niobium nitride (NbN) (space group Fm-3m), under a constant hydrostatic pressure of 4 GPa, in tension along [100], other stresses relaxed, stress and strain counted from the hydrostatic state | r²SCAN (remark: in r2SCAN the structure is unstable, or nearly so, even before it's strained) | transverse strain (along [010], at 15% tensile strain) -2.4 % | transverse strain (along [010], at 17.5% tensile strain) -2.8 %
V (space group Im-3m), in tension along [111], other stresses relaxed | r²SCAN (remark: past the first instability in r2SCAN) | transverse strain (along [1-10], at 27.5% tensile strain) -7.7 % | transverse strain (along [1-10], at 30% tensile strain) -8.1 % | transverse strain (along [1-10], at 32.5% tensile strain) -8.5 % | transverse strain (along [1-10], at 35% tensile strain) -8.9 % | transverse strain (along [1-10], at 37.5% tensile strain) -9.4 % | transverse strain (along [1-10], at 40% tensile strain) -9.8 %